{"formula": "La2Cu2Sn", "sg": "Cmmm, No. 65", "xc": "r²SCAN, with independent particles", "film extinction coefficient at 365 nm": 2.43, "film refractive index at 365 nm": 2.05}
{"formula": "wolframite-type nickel(II) molybdate", "xc": "Boltzmann equation in the hybrid HSE06", "remark": "without scattering by spins", "HSE06 anisotropy ratio (max/min) of the lattice thermal conductivity at room temperature": 2.18, "smallest eigenvalue of the HSE06 κ_l tensor at room temperature [W/mK]": 4.43, "mean phonon thermal conductivity at room temperature from Boltzmann transport with the HSE06 hybrid functional [W/mK]": 6.72}